Simulation summary

| Formula | Symmetry | Case | Method | Remark | Result |
|---|---|---|---|---|---|
| In3GaP2Sb2 | R3m | +2.4% biaxial strain in the (0001) plane | r²SCAN | - | lowest optical phonon at the zone centre (negative if imaginary) 32.89 cm⁻¹ |
| SrSc2O4 | Fd-3m | on the lattice of CaSc2O4 | HSE06 | - | calculated smallest direct gap 5.869 eV |
| Pt4GaSn | P4/mmm | - | MACE-MPA-0 (machine-learned potential) | - | lowest optical phonon at the zone centre (negative if imaginary) 67.56 cm⁻¹ |
| GaAlSSe$_{2}$ | Cc | - | LDA | - | volume 23 Å³/atom |
| Cu$_{2}$Si | Immm | - | HSE06 | - | energy of formation 0.0 eV/atom |
| Zn$_{4}$S$_{3}$Se | P$\bar{4}$m2 | pressure: 16 GPa | DD-r²SCANH+SOC | - | calculated smallest direct gap 4.013 eV |
| VFe | P2$_{1}$/m | - | PBEsol | not the ground state; doubtful: the cells may differ in a second way, such as a distortion that only some of them made, so their differences needn't come from the stated change | lowest optical phonon at the zone centre (negative if imaginary) 147.7 cm⁻¹ |
| Ti$_{4}$Ni$_{3}$ | P6/mmm | - | r²SCAN | - | density of states within about 0.2 eV of the Fermi level 0.962 states/eV per atom |
| Nb$_{2}$NiSi$_{2}$ | P4/mbm | - | HSE06 | without LO-TO splitting | top optical phonon 526 cm-1 |
| Rh$_{4}$Pt | I4/m | - | HSE06 | - | density of states within about 0.2 eV of the Fermi level 0.954 states/eV per atom |
| CsGaGeBrCl$_{5}$ | P1 | fixed RbGaGeBrCl$_{5}$ cell | LDA | - | calculated smallest direct gap 2.926 eV |
| MgPb$_{3}$SnS$_{5}$ | R3m | - | HSE06 | - | calculated band gap 0.5 eV |
| VW$_{2}$Mo$_{5}$ | I4/mmm | - | PET-OMat-S (machine-learned potential) | without LO-TO splitting | top optical phonon 264 cm-1 |
| MgHgZn$_{2}$Te$_{4}$ | P3m1 | -1% equibiaxial strain in (0001) | r²SCAN | - | calculated smallest direct gap 0.908 eV |
| Cd3S2Se | Immm | - | HSE06 | - | calculated band gap 0.7 eV |
| Pt2CdCu | P4/mmm | - | r²SCAN+D3(BJ)-ATM+SOC | - | density of states within about 0.2 eV of the Fermi level 0.413 states/eV per atom; mean Fermi velocity 6.954 10⁵ m/s |
| LuNiSiN | P4/nmm | - | LDA | - | energy of formation -1.3 eV/atom |
| Sr$_{3}$ZnN | Pm$\bar{3}$m | - | SCAN | - | calculated band gap 0.0 eV |
| BeZn$_{3}$Te$_{4}$ | P$\bar{4}$3m | +1.5% equibiaxial strain in (001) | r²SCAN | - | calculated band gap 2.1 eV |
| Hf2Sn3S10 | P-3m1 | - | r²SCAN+rVV10 | doubtful: it includes the strain energy of another functional's geometry | energy of formation -1.1 eV/atom |
| Ba$_{4}$Tl$_{3}$InBi$_{2}$As$_{2}$ | Cm | - | MACE-MPA-0+D3(BJ) (machine-learned potential) | - | shear modulus (Hill average) 17.53 GPa; Young's modulus (Hill average) 44.43 GPa; highest zone-centre vibration of the computed cell 125.8 cm⁻¹; energy of mixing from Ba4Tl3InAs4 and Ba4Tl3InBi4 in the Cm structure 14.35 meV/atom; Poisson's ratio (Hill average) 0.268; longitudinal speed of sound in a polycrystal 2.792 km/s |
| hexagonal Mn$_{3}$Ge | - | +1.6% equibiaxial strain in (0001) | r²SCAN | without LO-TO splitting | top optical phonon 258 cm-1 |
| SrCaBr$_{4}$ | Cmmm | - | r²SCAN+SOC | - | hole mass (harmonic mean over directions) 2.001 m_e |
| In5P3As2 | R3m | - | PBEsol | without LO-TO splitting | top optical phonon 321 cm-1 |